DFT results

DFT-r2SCAN gives Pt2CuZn (P4/mmm) a heat of formation of -0.41 eV atom⁻¹.